First-principles data

LiBaTe2 (P4/nmm) by r2SCAN+rVV10 -> principal component of the electric field gradient at the lithium site 0.03 ×10²¹ V/m², principal component of the electric field gradient at the barium site 0.22 ×10²¹ V/m², EFG asymmetry parameter η at the Ba site 0.00, modulus of the barium nuclear quadrupole coupling e²Qq/h 1.27 MHz, max. NQR freq. (Ba) 0.633 MHz